Simulation summary

We ran r2SCAN meta-GGA on wurtzite ZnO with Be on 25% of the cation sites ((0001) film at -2% biaxial strain, one quasi-random Zn36Be12O48 cell, lowest unconstrained path found for polarization reversal in 48 formula units) (remark: not checked against measurements) and found that its energy barrier for polarization reversal is 49.3 meV per formula unit.

When wurtzite AlN with 8.33% Zn and 8.33% Ti on the cation sublattice (uniform switching path through layered-hexagonal, (0001) film, ε_biax = +1%, one quasirandom Al₄₀Zn₄Ti₄N₄₈ cell) is calculated with HSE06 on r2SCAN+rVV10 geometries (remark: not checked against measurements), the energy barrier for polarization reversal is 285.7 meV per formula unit.